Calculated properties

La3Au4Ga4 in Immm by r2SCAN => absorption of a small sphere in water (400 to 700 nm) 23 μm²/μm³, absorption of a small sphere in water (700 to 1350 nm) 6.3 μm²/μm³
stannite-type Cu<sub>2</sub>FeGeS<sub>4</sub> by r2SCAN => mean Bader basin volume (Cu) 13.5 Å³, mean Bader basin volume (Fe) 13.1 Å³, mean Bader basin volume (Ge) 13.5 Å³, mean Bader basin volume (S) 23.4 Å³
Cs<sub>2</sub>LiPaSe<sub>4</sub> in P2/m by r²SCAN+rVV10 => electron effective mass 8.20 m_e
C<sub>12</sub>H<sub>12</sub>F<sub>6</sub>N<sub>4</sub>Si in P-1 by r²SCAN+rVV10 => elastic constant (C45) 11.2 GPa, elastic constant (C46) -6.3 GPa, elastic constant (C56) -11.9 GPa
FeGeOS in Pca2<sub>1</sub> by r2SCAN => volume 17 Å³/atom
Sr2LuRhO6 in P21/c by r2SCAN => mean Bader basin volume (Sr) 16.3 Å³, mean Bader basin volume (Lu) 11.1 Å³, mean Bader basin volume (Rh) 10.0 Å³, mean Bader basin volume (O) 13.2 Å³
V<sub>2</sub>MoCr<sub>3</sub> in Cmmm by r2SCAN => theoretical band gap 0.0 eV
Li<sub>4</sub>CdSn<sub>2</sub>S<sub>7</sub> in Cc by r2SCAN => theoretical least direct gap with spin-orbit coupling 2.58 eV [expt.: band gap 2.59 eV (monoclinic)]
Mn2Sb3 in R-3c by r2SCAN => mean Bader basin volume (Mn) 13.5 Å³, mean Bader basin volume (Sb) 30.0 Å³
Co3Ir2 in C2/m by r2SCAN => magnetisation 1.31 T, spin polarisation at Fermi level -49 %
SrPt4Ga2 in P42/mnm by r2SCAN => field gradient Vzz (Sr) -2.26 ×10²¹ V/m², field gradient's asymmetry (Sr) 0.86, quadrupole coupling size (Sr) 16.7 MHz, highest NQR line (Sr) 2.61 MHz, field gradient Vzz (Ga) 8.75 ×10²¹ V/m², field gradient's asymmetry (Ga) 0.10
CoRh<sub>2</sub>Ir in Cm by r2SCAN => states at Fermi level with spin-orbit coupling 0.98 per eV per atom, cohesive energy with spin-orbit coupling 5.38 eV/atom